{"formula": "AuCu3O2", "sg": "R-3m", "case": "temperature: 300", "xc": "r2SCAN+U", "r²SCAN+U Boltzmann transport lattice thermal conductivity κ_lat along [001] at 300 K [W/(m·K)]": 2.02}
{"formula": "Cu2BaGeO4", "sg": "I41/acd", "case": "temperature: 300", "xc": "r2SCAN+U", "r²SCAN+U Boltzmann transport lattice thermal conductivity κ_lat along [001] at 300 K [W/(m·K)]": 2.04}
{"formula": "KCuO2", "sg": "Cmcm", "case": "temperature: 300", "xc": "r2SCAN+U", "r²SCAN+U Boltzmann transport lattice thermal conductivity κ_lat along [001] at 300 K [W/(m·K)]": 13.42}
{"formula": "VIrO4", "sg": "C2/m", "case": "temperature: 300, grain: 50", "xc": "r2SCAN+U", "r²SCAN+U Boltzmann transport lattice thermal conductivity κ_lat along [001] at 300 K [W/(m·K)]": 11.44, "r2SCAN+U lattice thermal conductivity at 300 K for a grain size of 50 nm, normalized to the bulk value [%]": 37}
{"formula": "α-V2O5", "case": "temperature: 300", "xc": "r2SCAN+U+rVV10", "r²SCAN+U Boltzmann transport lattice thermal conductivity κ_lat along [001] at 300 K [W/(m·K)]": 3.74, "expt.": "thermal conductivity 4.4 W/(m K) (298 K)"}
{"formula": "TiPt2O6", "sg": "P42/mnm", "case": "temperature: 300", "xc": "r2SCAN+U", "r²SCAN+U Boltzmann transport lattice thermal conductivity κ_lat along [001] at 300 K [W/(m·K)]": 36.20}
{"formula": "Cu6Rb4O5", "sg": "P31m", "xc": "r2SCAN+U", "r²SCAN+U Boltzmann transport lattice thermal conductivity κ_lat along [001] at 300 K [W/(m·K)]": 0.42, "phonon mean free path at 50% cumulative lattice thermal conductivity at 300 K (BTE, r2SCAN+U) [nm]": 4.6, "r2SCAN+U BTE mean phonon thermal conductivity at 300 K neglecting phonon-isotope scattering [W/(m·K)]": 0.55, "four-phonon contribution to the total scattering rate of heat-carrying phonons at 300 K (BTE, r2SCAN+U) [%]": 22.0}
{"formula": "VSmO4", "sg": "P21/c", "case": "temperature: 300", "xc": "r2SCAN+U", "r²SCAN+U Boltzmann transport lattice thermal conductivity κ_lat along [001] at 300 K [W/(m·K)]": 2.57}